First-principles data

3R-Ta<sub>2</sub>CS<sub>2</sub> (space group R-3m) was studied in r2SCAN, where its net magnetic moment μ equals 0.00 Bohr magnetons per atom.
Within r2SCAN, ZrOsP (space group P-62m) is found to have a net magnetic moment μ of 0.00 Bohr magnetons per atom.
Within PBE, Ca<sub>2</sub>GdMg<sub>2</sub> (space group I4/mmm) is found to have a net magnetic moment μ of 0.00 Bohr magnetons per atom.
KMnH<sub>3</sub> (space group Cmcm) was studied in r2SCAN, where its net magnetic moment μ equals 0.00 Bohr magnetons per atom.